Simulation summary

diamond cubic Si, interstitial iron atom neighboring an interstitial hydrogen atom (Feᵢ–Hᵢ), charge 0, spin 3/2, about Cs symmetry, nucleus: Si with 4 Si at 2.34 to 2.35 Å, 4.83 Å from the atom with the most spin / r²SCAN on HSE06 geometries / net spin within the atom's Voronoi cell 0.038 electrons
beta-Si3N4 in P63/m, Mn on Si's site, charge -2, spin 5/2, about Cs symmetry, nucleus: Si with 4 N at 1.64 to 1.75 Å, 2.94 Å from the atom with the most spin, mean of 3 alike / HSE / net spin within the atom's Voronoi cell 0.016 electrons / site-projected net spin of s character (PAW sphere) 0.002 electrons / integrated p spin density inside the atomic PAW sphere 0.004 electrons / d-orbital spin population in the atom's PAW sphere 0.004 electrons
monoclinic HfO₂ in P2₁/c, interstitial carbon atom (Cᵢ), charge +3, spin 1/2, about C1 symmetry, nucleus: Hf with 7 O at 2.03 to 2.23 Å and 1 C at 2.62 Å, 2.62 Å from the atom with the most spin / r²SCAN on HSE06 geometries (remark: this charge is never the stable one) / net spin within the atom's Voronoi cell 0.007 electrons
sapphire (Al₂O₃), interstitial tungsten atom (Wᵢ), charge +1, spin 1/2, about Ci symmetry, nucleus: W with 6 O at 2.13 to 2.15 Å and 2 Al at 2.28 Å, part of the defect and with the most spin / DD-PBE0 on HSE06 geometries / net spin within the atom's Voronoi cell 0.723 electrons
HfZrO₄ in Pc, lanthanum substitutional on hafnium (La_{Hf}), polar orthorhombic phase, Hf and Zr in alternate (001) planes, charge +1, spin 1, about C1 symmetry, nucleus: Hf with 7 O at 2.02 to 2.25 Å, 7.2 Å from the atom with the most spin / DD-PBE0 on HSE06 geometries (remark: a lower, rearranged state exists; the defect's images may have set the spin's place) / net spin within the atom's Voronoi cell -0.011 electrons
rutile SnO2 in P42/mnm, vacancy of Sn, charge -2, spin 1, about Ci symmetry, nucleus: Sn with 6 O at 2.04 to 2.07 Å, 3.96 Å from the atom with the most spin, mean of 2 alike / r²SCAN on HSE06 geometries (remark: this charge is never the stable one) / net spin within the atom's Voronoi cell 0.000 electrons
alpha-quartz SiO₂ in P3₂21, fluorine substitutional on oxygen neighboring a phosphorus substitutional on silicon (F_{O}–P_{Si}), charge -1, spin 1/2, about C1 symmetry, nucleus: Si with 3 O at 1.67 to 1.71 Å, 1 F at 1.69 Å and 1 P at 2.47 Å, 2.47 Å from the atom with the most spin / HSE (remark: this charge is never the stable one) / net spin within the atom's Voronoi cell 0.254 electrons / site-projected net spin of s character (PAW sphere) 0.056 electrons / integrated p spin density inside the atomic PAW sphere 0.068 electrons / d-orbital spin population in the atom's PAW sphere 0.018 electrons
4H-SiC in P6₃mc, oxygen substitutional on carbon neighboring an interstitial fluorine atom (O_{C}–Fᵢ), 4H polytype, charge 0, spin 1/2, on the quasi-cubic site of C, about Cs symmetry, nucleus: Si with 3 C at 1.84 to 1.85 Å and 1 F at 1.98 Å, with the most spin / r²SCAN on HSE06 geometries / net spin within the atom's Voronoi cell 0.314 electrons
ZB GaAs, oxygen substitutional on arsenic (O_{As}), charge 0, spin 1/2, about C3v symmetry, nucleus: Ga with 3 As at 2.46 Å, with the most spin / DD-PBE0 on HSE06 geometries (remark: this charge is never the stable one) / net spin within the atom's Voronoi cell 0.334 electrons
cubic Y2O3 in Ia-3, interstitial H, charge 0, spin 1/2, about C3 symmetry, nucleus: Y with 6 O at 2.27 to 2.29 Å, 4.38 Å from the atom with the most spin, mean of 3 alike / r²SCAN on HSE06 geometries (remark: this charge is never the stable one) / net spin within the atom's Voronoi cell 0.002 electrons
zinc-blende SiGe in F-43m, B on Si's site next to a vacancy of Si, an ordered alloy, charge 0, spin 1/2, about Cs symmetry, nucleus: Si with 4 Ge at 2.41 Å, 6.1 Å from the atom with the most spin / HSE / net spin within the atom's Voronoi cell 0.015 electrons / site-projected net spin of s character (PAW sphere) 0.001 electrons / integrated p spin density inside the atomic PAW sphere 0.005 electrons
hafnon (HfSiO₄), hafnium–oxygen divacancy (V_{Hf}–V_{O}), charge -3, spin 1/2, about Cs symmetry, nucleus: Si with 3 O at 1.63 Å, with the most spin / HSE / net spin within the atom's Voronoi cell 0.622 electrons / site-projected net spin of s character (PAW sphere) 0.093 electrons / integrated p spin density inside the atomic PAW sphere 0.148 electrons / d-orbital spin population in the atom's PAW sphere 0.022 electrons
m-ZrO₂, fluorine substitutional on oxygen neighboring an oxygen vacancy (F_{O}–V_{O}), charge 0, spin 1/2, on the O site with 4 Zr at a mean 2.21 Å and the O site with 3 Zr at a mean 2.09 Å, about C1 symmetry, nucleus: Zr with 7 O at 2.04 to 2.29 Å, 5.81 Å from the atom with the most spin / r²SCAN on HSE06 geometries / net spin within the atom's Voronoi cell 0.010 electrons
diamond-cubic Ge, interstitial germanium (Geᵢ), at the measured lattice, charge +1, spin 1/2, about Cs symmetry, nucleus: Ge with 4 Ge at 2.41 to 2.55 Å, part of the defect and with the most spin / DD-PBE0 on HSE06 geometries (remark: this charge is never the stable one) / net spin within the atom's Voronoi cell 0.339 electrons
InGaZnO4 in P2/m, W on In's site next to a vacancy of Ga, Ga and Zn ordered in rows, charge +2, spin 1, on the In site with 6 O at a mean 2.19 Å, about C1 symmetry, nucleus: Zn with 4 O at 1.92 to 2.00 Å, 4.09 Å from the atom with the most spin / r²SCAN on HSE06 geometries / net spin within the atom's Voronoi cell 0.036 electrons
rutile (TiO₂), fluorine substitutional on oxygen (F_{O}), charge 0, spin 1/2, about Cs symmetry, nucleus: F with 3 Ti at 2.08 to 2.14 Å, part of the defect, 2.08 Å from the atom with the most spin / PBEsol on HSE06 geometries / net spin within the atom's Voronoi cell 0.010 electrons